Computed values

When Ca2CoNi3As4 (space group C222) is calculated with r²SCAN+rVV10, the mean density of states in a window of roughly ±0.4 eV centred on EF is 0.465 states/eV per atom, the near-EF spin polarization is -8.38 % and the max. atomic spin moment ms is 1.505 μB.
We ran DFT-HSE06 on the (0 0 1) surface of WNiSi (space group Pnma) (13.9 Å film) (remark: doubtful: it includes the strain energy of another functional's geometry) and found that its specific surface energy is 2.90 J/m2.